Task: estimate the r2SCAN ΔSCF result for an O atom (neighbours Ga at 1.90 Å (which has 5 O), In at 2.12 Å (5 O), In at 2.18 Å (6 O)) in amorphous In-Ga oxide (In:Ga = 3:1) (defect-free, quenched sample 8) (remark: not checked against measurements; a learned potential made the glass).
Answer: O 1s BE shift vs. mean O BE of the defect-free film -0.14 eV

Q: What does r2SCAN+rVV10 give for a C atom (in C9H17N2Zr; bonded to H, 2 C and Zr; one of 5 alike) of the adsorbed product of the step O-H* + ZrCp(NMe2)3 → O-Zr(C5H5)(NMe2)2* + HNMe2 on Ge(100)-(2×1) with every dimer capped by one OH and one H, the OH groups aligned on one side of the row (coverage 0.78 per nm²) (remark: the product may have lower forms)?
A: The interatomic distance between bonded C and H atoms is 1.08 Å, the minimum C–C bond length is 1.41 Å, the longest C–C bond length is 1.42 Å, the interatomic distance between bonded C and Zr atoms is 2.55 Å and the vertical position with respect to the top non-H surface atom prior to adsorption is 3.6 Å.

Q: What does r2SCAN give for a free-standing 1.58 nm diameter [100] nanowire of Al3Ti (space group I4/mmm) (D022 structure, 48 atoms per repeat, as Al36Ti12) (remark: magnetic here, unlike the bulk, perhaps spuriously; functionals differ widely on its moments)?
A: The largest local magnetic moment on any atom is 0.97 μ_B, the lowest signed atom-resolved magnetic moment (positive along the largest moment) is -0.18 μ_B and the sum of local magnetic moments per 48-atom cell is 3.36 μ_B.

Task: estimate the r2SCAN result for an O atom (bonded to 2 Ga and 1 Zn; 3.44 Å from the defect) at an O vacancy (charge +2; the missing O was bonded to 2 Ga and 1 Zn; nearest metals Ga at 1.6 Å, Ga at 2.4 Å, Zn at 2.8 Å, Ga at 3.4 Å and Ga at 3.6 Å) in a-GaZnO (Ga:Zn = 5:1) (remark: such values missed their lab check; a learned potential made the glass).
Answer: NQCC C_Q for ¹⁷O 6.00 MHz and EFG tensor asymmetry 0.53